First-principles data

With TASK, we obtain for GaTiPt (P6₃/mmc, hexagonal) an electronic DOS in a window of about ±0.2 eV centered on the Fermi energy of 0.871 states/eV per atom.
With rVV10, we obtain for 2H-NbSe2 (P63/mmc) (+4.5% biaxial strain in the (0001) plane, other dimensions held) (remark: without LO-TO splitting) an ω_max(Γ) of 243 1/cm.
With r2SCAN, we obtain for CuPO₄ (I4̄, tetragonal) a theoretical density of 3.694 g/cm3, a mean nearest-neighbor separation of 1.590 Å, a unit cell dimension a of 5.515 Å, a c-axis lattice parameter of 4.685 Å and an average nearest-neighbor distance at the 4-coordinate P site of 1.540 Å.
With PBEsol, we obtain for Y2ScAlO6 (C2/m) a bulk modulus K of 181 GPa.
Calculations on rock-salt lead selenide (Fm3̄m, cubic) (+0.5% equibiaxial strain in (110)) with rVV10 yield a ΔE vs. the undeformed cell of 0.429 meV atom⁻¹ and an avg. in-plane stress (+ = tension) of 0.449 GPa.
With LDA (VWN), we obtain for GaZn2Ge (R3m) an electronic DOS in a window of about ±0.2 eV centered on the Fermi energy of 0.372 states/eV per atom and an average band velocity magnitude at EF of 11.11 10⁵ m/s.
Calculations on InWO₄ (Cmmm, orthorhombic) (+2% equibiaxial strain in (001)) with PET-MAD-S 1.6 (machine-learned potential) (remark: without LO-TO splitting) yield an ω_max(Γ) of 828 1/cm.
Calculations on CdSn₂Pb₂Te₅ (P3m1, trigonal) with SevenNet-l3i5 (machine-learned potential) yield a lowest zone-center optical phonon frequency (negative if imaginary) of 18.67 1/cm.
With HSE06, we obtain for Rh3Cd (P63/mmc) a bulk modulus K of 200 GPa.
With HSE06, we obtain for CuLa₂Ba (P4mm, tetragonal) a lowest zone-center optical phonon frequency (negative if imaginary) of 40.80 1/cm.
Calculations on GaAsSiTe (P3m1) with rev-vdW-DF2 yield a C44 of 14.17 GPa and a νH of 0.231.
Calculations on antiperovskite Ca3SnO (Pm-3m) (+2.25% biaxial strain in the (110) plane, other dimensions held) with r2SCAN0 yield a theoretical E_gap of 1.23 eV.
Calculations on HgMg₆Se₃Te₄ (R3m, rhombohedral) with HSE06 yield a theoretical smallest direct gap of 1.574 eV.
With PBEsol on HSE06 bands + spin-orbit coupling, we obtain for Mg2SeTe (R3m) (-1.2% biaxial strain in the (0001) plane) an orientation-averaged electron mobility at 300 K of 331.9 cm²/Vs, an average electron mobility in the strained plane at 300 K of 318.2 cm²/Vs, a mobility of electrons along the normal to the strained plane at T = 300 K of 359.3 cm²/Vs, a μh (300 K, directional average) of 39.02 cm²/Vs, a mean in-plane hole mobility at 300 K (plane of strain) of 57.54 cm²/Vs and a hole mobility perpendicular to the strained plane at 300 K of 1.978 cm²/Vs.
With r2SCAN+D3(BJ), we obtain for Al2SSe2 (C2/m) (remark: without LO-TO splitting) an ω_max(Γ) of 461 1/cm.
Calculations on CGeSi₆ (R3m, rhombohedral) with r2SCAN yield a theoretical density of 2.978 g/cm3, a mean nearest-neighbor separation of 2.142 Å, a unit cell dimension a of 7.353 Å, a c-axis lattice parameter of 9.044 Å and an average nearest-neighbor distance at the 4-coordinate C site of 2.037 Å.
Calculations on KReCl6 (R-3) with r2SCAN+SOC yield a net magnetic moment μ of 0.24 μB per atom.
With r2SCAN, we obtain for SrCuTeF (P4/nmm) (-1.2% uniaxial strain along [100]) an average ε∞ of 6.023 and an isotropically averaged refractive index n(λ → ∞) of 2.454.
With PBEsol, we obtain for Ag₄Ti₃Sc (I4mm, tetragonal) (remark: without LO-TO splitting) an ω_max(Γ) of 280 1/cm.
With r2SCAN, we obtain for GeC (germanium carbide) (R3̄m, rhombohedral) (+3% equibiaxial strain in (101̄0)) a ΔE vs. the undeformed cell of 27.19 meV atom⁻¹ and an avg. in-plane stress (+ = tension) of 11.19 GPa.
With HSEsol+SOC, we obtain for TaAuZn2 (Fm-3m) a theoretical E_gap of 0.00 eV.
Calculations on WPtCaO₆ (P312, trigonal) with HSE06 yield a theoretical E_gap of 3.61 eV.
With PBEsol, we obtain for In₄Sc₃Hf (I4/mmm, tetragonal) a volume per atom of 21.3 Å³ per atom.
Calculations on InPt₂Mg (P4/mmm, tetragonal) (fixed MgNi₂In cell) with HSE06 yield a theoretical E_gap of 0.00 eV.
With SevenNet-l3i5 (machine-learned potential), we obtain for Ca₂N₂S (C2/c, monoclinic) (+1.6% [010] uniaxial strain) a volume per atom of 17.6 Å³ per atom.
With PET-OMAD-S (machine-learned potential), we obtain for Y2C electride (R-3m) a C11 of 125.3 GPa, a C12 of 38.33 GPa, a C13 of 16.48 GPa, a C33 of 67.10 GPa and a C44 of -4.83 GPa.
With LDA, we obtain for Ni₂Ti (Cmcm, orthorhombic) (-1% [010] uniaxial strain) (remark: doubtful: the average over energy may be far from the value at the Fermi level itself, and can even change the other way) an electronic DOS in a window of about ±0.2 eV centered on the Fermi energy of 0.897 states/eV per atom.
With LDA, we obtain for ZnCaBaSe₃ (Cmcm, orthorhombic) a direction-averaged hole mass mh (harmonic mean) of 0.407 m₀.
Calculations on CaNi2InZn2 (P-3m1) (on the lattice of CaNi2AgZn2) with WC yield an electronic DOS in a window of about ±0.2 eV centered on the Fermi energy of 0.411 states/eV per atom.
With mBEEF, we obtain for CuNi₄Sc (F4̄3m, cubic) (pressure: 2 GPa) a volume per atom of 12.1 Å³ per atom.
Calculations on PtCo₃Mo₂ (P6̄m2, hexagonal) with PBEsol (remark: without LO-TO splitting) yield an ω_max(Γ) of 264 1/cm.
Calculations on K₄H₂O₂BrCl (Pm, monoclinic) with PBEsol yield a bulk modulus K of 19 GPa.